compound	symmetry	case	theory	remark	result
Ta2IrGa3	P63/mmc	Nb substituting for Ta, 1 in 12	GAM	-	electronic DOS in a window of about ±0.4 eV centered on the Fermi energy 0.506 states/eV per atom
MgScPdNi	F$\bar{4}$3m	neutral vacancy on the nickel sublattice (VNi), supercell size: 32 atoms	DFT (r2SCAN)	-	electronic DOS in a window of about ±0.4 eV centered on the Fermi energy 0.599 states/eV per atom
RhNiAl$_2$	P4/mmm	neutral rhodium on the aluminum site (RhAl) (site 1 of 2), supercell size: 24 atoms	hybrid DFT (HSE06)	doubtful: the average over energy may be far from the value at the Fermi level itself, and can even change the other way	electronic DOS in a window of about ±0.4 eV centered on the Fermi energy 0.353 states/eV per atom
YNb$_3$Fe$_8$	P3m1	neutral niobium on the iron site (NbFe) (next to 6 Fe, 4 Nb and 2 Y), supercell size: 36 atoms	DFT (r2SCAN)	-	electronic DOS in a window of about ±0.4 eV centered on the Fermi energy 0.792 states/eV per atom; spin polarization near the Fermi level 14.18 %; net spin magnetic moment per cell 46.9 μ_B; largest on-site spin moment 2.663 μ_B
TiNbWN3	P3m1	neutral N vacancy (next to 3 Nb and 3 W), 24-atom cell	DFT (r2SCAN)	-	electronic DOS in a window of about ±0.4 eV centered on the Fermi energy 0.472 states/eV per atom
BaRh$_2$Zn	R3m	neutral rhodium on the zinc site (RhZn), supercell size: 32 atoms	BEEF-vdW	-	electronic DOS in a window of about ±0.4 eV centered on the Fermi energy 0.884 states/eV per atom
Mg2ZrPt3	P4/mmm	Sc substituting for Zr, 1 in 4	HSEsol	-	electronic DOS in a window of about ±0.4 eV centered on the Fermi energy 0.351 states/eV per atom
Sr$_2$Pd$_6$Ga	C2/m	-	HISS	-	electronic DOS in a window of about ±0.4 eV centered on the Fermi energy 0.233 states/eV per atom
TiCu$_2$(100) slab	Cmcm	thickness t = 15.7 Å	DFT-PBEsol	-	electronic DOS in a window of about ±0.4 eV centered on the Fermi energy 0.863 states/eV per atom
Sc$_4$AuGa$_3$	Pmm2	neutral scandium self-interstitial (Sc$_{i}$), supercell size: 32 atoms	hybrid DFT (HSE06)	-	electronic DOS in a window of about ±0.4 eV centered on the Fermi energy 0.522 states/eV per atom
DyPd2Pb	Fm-3m	-	DFT (r2SCAN)	-	electronic DOS in a window of about ±0.4 eV centered on the Fermi energy 1.411 states/eV per atom; spin polarization near the Fermi level -66.76 %; largest on-site spin moment 4.800 μ_B
Ta$_2$CN	P$\bar{6}$m2	oxygen dopant on a nitrogen site (ON) (site 2 of 2), dopant: O, 25%	hybrid DFT (HSE06)	-	electronic DOS in a window of about ±0.4 eV centered on the Fermi energy 0.314 states/eV per atom
MgYIr$_4$	F$\bar{4}$3m	platinum dopant on an iridium site (PtIr), dopant: Pt, 25%	DFT (r2SCAN)	-	electronic DOS in a window of about ±0.4 eV centered on the Fermi energy 0.701 states/eV per atom
Sc$_2$NbB$_6$	P6/mmm	-	DFT (r2SCAN)	-	electronic DOS in a window of about ±0.4 eV centered on the Fermi energy 0.171 states/eV per atom
HfPt4Se10	P-3m1	-	r2SCAN+D3(BJ)-ATM	-	electronic DOS in a window of about ±0.4 eV centered on the Fermi energy 0.127 states/eV per atom
Ir$_3$CoSi$_2$	Pmc2$_1$	-	DFT-PBEsol	-	electronic DOS in a window of about ±0.4 eV centered on the Fermi energy 0.650 states/eV per atom; spin polarization near the Fermi level -4.12 %; Voigt–Reuss–Hill shear modulus 110.7 GPa; Young's modulus E in the Hill approximation 293.8 GPa; largest on-site spin moment 0.460 μ_B; Poisson's ratio (Hill) 0.328
Fe$_7$Pt$_3$Ni$_2$	P2/m	-	DFT (LDA)	-	electronic DOS in a window of about ±0.4 eV centered on the Fermi energy 1.028 states/eV per atom; spin polarization near the Fermi level -30.93 %; largest on-site spin moment 2.671 μ_B
Pt5Pd3	R-3m	-	hybrid DFT (HSE06)	-	electronic DOS in a window of about ±0.4 eV centered on the Fermi energy 1.207 states/eV per atom
Cs$_2$IrF$_6$	Fm$\bar{3}$m	neutral vacancy on the cesium sublattice (VCs), supercell size: 36 atoms	DFT-PBEsol	-	electronic DOS in a window of about ±0.4 eV centered on the Fermi energy 0.554 states/eV per atom; spin polarization near the Fermi level -73.11 %; net spin magnetic moment per cell 5 μ_B; largest on-site spin moment 0.670 μ_B
ZrInTe	P4/nmm	P substituting for Te, 1 in 8	DFT-PBEsol	-	electronic DOS in a window of about ±0.4 eV centered on the Fermi energy 0.531 states/eV per atom
La2Os4Ga3CuC2	I4mm	-	hybrid DFT (HSE06)	-	electronic DOS in a window of about ±0.4 eV centered on the Fermi energy 0.216 states/eV per atom
Hf$_3$InN$_2$	P6$_3$/mmc	iron dopant on an indium site (FeIn), 1 out of 6	DFT-PBEsol	-	electronic DOS in a window of about ±0.4 eV centered on the Fermi energy 0.449 states/eV per atom; spin polarization near the Fermi level 8.30 %; net spin magnetic moment per cell 2.221 μ_B; largest on-site spin moment 2.525 μ_B
Ag$_4$GaSnSb$_2$	Pmm2	-	DFT (LDA)	-	electronic DOS in a window of about ±0.4 eV centered on the Fermi energy 0.326 states/eV per atom
RuCoNi2Si8	I4/mmm	neutral Ru-on-Si antisite (site 1 of 2), 24-atom cell	hybrid DFT (HSE06)	-	electronic DOS in a window of about ±0.4 eV centered on the Fermi energy 0.214 states/eV per atom